Calculated properties

## BiIO₂Ra (Cmcm, no. 63)
DFT (r2SCAN) results
polycrystalline transverse sound velocity: 1.524 km s⁻¹
Debye characteristic temperature from elastic data: 168.7 K

## CdMgTe₅Zn₃ (Imm2, no. 44)
DFT-PBEsol results
polycrystalline transverse sound velocity: 1.838 km s⁻¹
Debye characteristic temperature from elastic data: 197.0 K

## Zr6SnGeSi2 (Amm2)
MACE-MPA-0 (machine-learned potential) results
polycrystalline transverse sound velocity: 3.497 km s⁻¹
Debye characteristic temperature from elastic data: 425.1 K

## Au₂Ba₃CaCl₂O₄ (Pm, no. 6)
SevenNet-0 (machine-learned potential) results
polycrystalline transverse sound velocity: 1.722 km s⁻¹
Debye characteristic temperature from elastic data: 197.2 K

## CGe₂Si₄Sn (Cm, no. 8)
MACE-MPA-0 (machine-learned potential) results
polycrystalline transverse sound velocity: 2.833 km s⁻¹
Debye characteristic temperature from elastic data: 348.1 K

## Ag₄Ca₂GeSn₃ (Amm2, no. 38)
PET-OMat-S (machine-learned potential) results
polycrystalline transverse sound velocity: 1.575 km s⁻¹
Debye characteristic temperature from elastic data: 182.4 K

## Co3Pt4Ni (I4/mmm)
DFT-PBEsol results
polycrystalline transverse sound velocity: 2.724 km s⁻¹
Debye characteristic temperature from elastic data: 385.6 K

## Hf₃N₄V (Pm-3m, no. 221)
SevenNet-l3i5 (machine-learned potential) results
remark: not the ground state
polycrystalline transverse sound velocity: 2.979 km s⁻¹
Debye characteristic temperature from elastic data: 444.1 K

## MoRu₁₂V₃ (Imm2, no. 44)
PET-OMAD-S (machine-learned potential) results
polycrystalline transverse sound velocity: 3.347 km s⁻¹
Debye characteristic temperature from elastic data: 469.8 K

## Co₄Ge₃Mn₈Si (P-43m, no. 215)
PET-OMat-S (machine-learned potential) results
polycrystalline transverse sound velocity: 3.414 km s⁻¹
Debye characteristic temperature from elastic data: 501.0 K

## Sr3Zn6Al3SiGe2 (C2)
SevenNet-l3i5 (machine-learned potential) results
polycrystalline transverse sound velocity: 2.012 km s⁻¹
Debye characteristic temperature from elastic data: 245.8 K

## Mn₂ReTa₄W (Pmm2, no. 25)
DFT (r2SCAN) results
polycrystalline transverse sound velocity: 2.727 km s⁻¹
Debye characteristic temperature from elastic data: 364.5 K